Calculated properties

tetragonal silicon disulfide
functional: PET-OMAD-S (machine-learned potential)
C44: 30.77 GPa
Poisson's ratio from the Hill-averaged bulk and shear moduli: 0.241
polycrystalline P-wave velocity: 4.315 km s⁻¹
transverse wave speed cT in a polycrystalline solid: 2.522 km s⁻¹
θD from elastic constants: 298.2 K

hexagonal Mo3 N5 W2 [P-6m2, no. 187]
functional: PET-MAD-S 1.6 (machine-learned potential)
C44: 69.43 GPa
Poisson's ratio from the Hill-averaged bulk and shear moduli: 0.337
polycrystalline P-wave velocity: 6.096 km s⁻¹
transverse wave speed cT in a polycrystalline solid: 3.026 km s⁻¹
θD from elastic constants: 467.5 K

InSbTeO6 [P312]
functional: PBEsol
C44: 12.90 GPa
Poisson's ratio from the Hill-averaged bulk and shear moduli: 0.315
polycrystalline P-wave velocity: 4.067 km s⁻¹
transverse wave speed cT in a polycrystalline solid: 2.112 km s⁻¹
θD from elastic constants: 279.3 K
hole effective mass mh* harmonically averaged over directions: 0.701 mₑ

tetragonal Br1 Cl1 Mg1 O2 Sr2 [I4mm, no. 107]
functional: MACE-MPA-0 (machine-learned potential)
C44: 20.28 GPa
Poisson's ratio from the Hill-averaged bulk and shear moduli: 0.206
polycrystalline P-wave velocity: 4.483 km s⁻¹
transverse wave speed cT in a polycrystalline solid: 2.727 km s⁻¹
θD from elastic constants: 328.4 K

tetragonal As4 Cd2 Si1 Sn1 [I-4, no. 82]
functional: PET-OMAD-S (machine-learned potential)
C44: 34.08 GPa
Poisson's ratio from the Hill-averaged bulk and shear moduli: 0.307
polycrystalline P-wave velocity: 4.149 km s⁻¹
transverse wave speed cT in a polycrystalline solid: 2.189 km s⁻¹
θD from elastic constants: 246.5 K

Ag2GaInO4 [P-3m1]
functional: PET-MAD-S 1.6 (machine-learned potential)
C44: 9.42 GPa
Poisson's ratio from the Hill-averaged bulk and shear moduli: 0.386

tetragonal Nb1 Pt1 Si1 [P4/nmm, no. 129]
functional: MACE-MPA-0 (machine-learned potential)
C44: 78.83 GPa
Poisson's ratio from the Hill-averaged bulk and shear moduli: 0.350
polycrystalline P-wave velocity: 5.383 km s⁻¹
transverse wave speed cT in a polycrystalline solid: 2.584 km s⁻¹
θD from elastic constants: 346.0 K

RbCu3O2 [P-3m1]
functional: MACE-MPA-0 (machine-learned potential)
C44: 3.66 GPa
Poisson's ratio from the Hill-averaged bulk and shear moduli: 0.362
polycrystalline P-wave velocity: 3.018 km s⁻¹
transverse wave speed cT in a polycrystalline solid: 1.405 km s⁻¹
θD from elastic constants: 173.0 K